Computed values

[PBE+D3(BJ)] 6H-CdI2 (P-3m1), +1.5% biaxial strain in the (0001) plane (remark: without LO-TO splitting): highest Γ-point phonon frequency = 141 cm^-1
[rVV10] GeBiSbTe4 (R-3m): formation energy from the elements = -0.15 eV/atom
[DFT (PBEsol)] ThC12 (Fm-3m): lowest zone-center optical phonon frequency (negative if imaginary) = -679.4 cm^-1
[r2SCAN meta-GGA] Ti2CN (R-3m), +1% biaxial strain in the (0001) plane: unit cell dimension a = 3.057 angstrom, cell length c = 14.80 angstrom, calculated density = 5.064 g/cm³, average nearest-neighbor distance ⟨dNN⟩ = 2.150 angstrom, shortest bond length from Ti to its first coordination sphere = 2.147 angstrom, longest Ti bond length in the first coordination shell = 2.160 angstrom
[DFT (PBEsol)] InAlO3 (R-3): atomic volume = 10.6 Å³ per atom
[SevenNet-l3i5 (machine-learned potential)] PbZnSeTe (P3m1): lowest zone-center optical phonon frequency (negative if imaginary) = 19.71 cm^-1
[r2SCAN meta-GGA] BaPaO3 (Pm-3m): atomic volume = 18.1 Å³ per atom
[PET-MAD-S 1.6 (machine-learned potential)] ZrMoN2 (P-3m1), +0.5% equibiaxial strain in (11-20): strain energy Es = 0.807 meV atom⁻¹, mean in-plane normal stress in the tension-positive convention = 2.373 GPa
[DFT (PBE)] TlVC2 (R3m): theoretical band gap = 0.26 eV
[DFT (PBE)] cubic perovskite KNiF3 (Pm-3m), +3% biaxial strain in the (001) plane, other dimensions held: average nearest-neighbor distance ⟨dNN⟩ = 2.231 angstrom, shortest bond length from K to its first coordination sphere = 2.914 angstrom, longest K bond length in the first coordination shell = 2.957 angstrom
[DFT (PBEsol)] Zr2PO (R-3m), at 7.5 GPa: unit cell dimension a = 3.410 angstrom, cell length c = 16.91 angstrom, calculated density = 6.713 g/cm³, average nearest-neighbor distance ⟨dNN⟩ = 2.365 angstrom, P-site bond length averaged over the 6 nearest neighbours = 2.551 angstrom
[DFT (PBE)] Mg2HfZrO6 (P4/mmm): effective mass of electrons = 0.23 mₑ